Simulation summary

According to B3LYP-D4/C-PCM, the second intermediate in the aqueous oxidation of the Ge-Ge bond of GeF3-GeH3 (a cluster model of germanium) by peracetic acid (3 further explicit waters, etchant at 1 mol/L, multistep oxidation; at this point: with the bond broken and nothing in its place) has a Ge–Ge(leaving group) distance of 6.882 Å.

According to B3LYP-D4/C-PCM, the first intermediate in the aqueous cleavage of the Ge-Ge bond of GeHF2-GeH3 (a cluster model of germanium) by HF (3 further explicit waters, etchant at 1 mol/L, associative path; at this point: adduct) has a Ge–Ge(leaving group) distance of 2.435 Å.

At the B3LYP-D4/C-PCM level, the third transition state in the aqueous oxidation of the Ge-Ge bond of GeH(GeH3)(OH)-GeH3 (a cluster model of germanium) by peracetic acid (3 further explicit waters, etchant at 1 mol/L, multistep oxidation; at this point: Ge-O forms, Ge-Ge breaks and O-O breaks) shows a Ge–Ge(leaving group) distance of 2.581 Å and an absolute value of the imaginary frequency of 504 cm-1.

At the B3LYP-D4/C-PCM level, the transition state in the aqueous cleavage of the Ge-Ge bond of GeH(SiH3)2-GeH3 (a cluster model of SiGe) by HF (3 further explicit waters, etchant at 1 mol/L, direct path with no adduct; at this point: Ge-F forms, Ge-Ge breaks and 4 H transfers) shows a Ge–Ge(leaving group) distance of 3.452 Å, an absolute value of the imaginary frequency of 807 cm-1, a length of the partially formed Ge-F bond of 1.872 Å and an entering group–reaction centre–leaving group angle of 179 °.